Simulation summary

r2SCAN meta-GGA predicts that MgGeO₂F₂ in Cmmm, #65 has a volume per atom of 10 Å3/atom. HSE06 with spin-orbit coupling gives Na₂KAs in Pmmn, #59 an E_inv (HSE06, negative for inverted bands) of 0.65 eV, a SOC-included electronic gap at the HSE06 level of 0.65 eV and a HSE06 topological band gap of 0.00 eV. derived from a calculation of effective masses (r2SCAN on HSE06+D3's structure, without spin-orbit coupling) gives SbSBr in C2/m, #12 a limited electron density-of-states effective mass (r2SCAN) of 0.47 m0. r2SCAN meta-GGA predicts that NaClO3 in P213 has a mass density of 2.53 g/cc, an energy relative to competing phases of 121 meV atom⁻¹ and an energy of cohesion of 2.91 eV/atom. Experiment gives it a density of 2.5 g/cm³ (given as specific gravity).